Simulation summary

Compound, System, Functional, Remark, Final-state energy relative to the isolated neutral site and gas-phase NH3 [eV]
oxygen vacancy near the GeO2/Ge(001) interface, "0.6 Å into the amorphous GeO2 from interface 1, total charge 0, reaction: among the atoms of Ge-Ge + NH3, a step that breaks N-H and forms Ge-H", r²SCAN+rVV10, one path at one site in one model; an end point may not be fully relaxed; not checked against measurements, -0.82